isolated slab with 6 metal-atom layers built from bulk P21/c ZrO2 in the (110) orientation, zero adsorbate coverage by HSE06 on r2SCAN+rVV10 geometries (remark: not checked against measurements; the k-mesh can miss a band edge) -> average ionization potential of the two surfaces 6.75 eV, electron affinity referenced to the mean vacuum level of the two surfaces 1.55 eV, theoretical band gap (counting any surface states) 5.20 eV
Pca2_1 HfO2 (010) slab in vacuum (6 cation layers), polar c axis, -1.5% in-plane biaxial strain, unpassivated by r2SCAN+rVV10 (remark: the same calculation in HSE06 missed its lab check; the k-mesh can miss a band edge) -> IP (bulk VBM, average of both sides) 8.04 eV
isolated slab with 8 metal-atom layers built from bulk P21/c Hf0.5Zr0.5O2 in the (-111) orientation, Hf and Zr on alternating planes, each surface covered with 4 H2O per 44 Å² cell by r2SCAN+rVV10 (remark: not checked against measurements; some molecules are loosely bound and turn easily; sensitive to the arrangement of H; the k-mesh can miss a band edge) -> ionization energy of the surface with the higher vacuum level 5.59 eV, ionisation potential referenced to the lower of the two faces' vacuum levels 5.54 eV, electron affinity of the surface with the higher vacuum level 1.28 eV, E_vac − E_CBM on the side where the vacuum level is lower 1.23 eV, theoretical band gap (counting any surface states) 4.31 eV